Compound & Symmetry & Theory & Result \\
\hline
ZrTaC$_{2}$ & R-3m & r2SCAN & density 10.26 g/cm^3; cohesive energy of the solid 8.12 eV/atom; N(E$_{F}$) 0.27 per eV per atom \\
La$_{3}$NbSb$_{5}$ & P-62m & r2SCAN & E$_{f}$ -1.07 eV/atom \\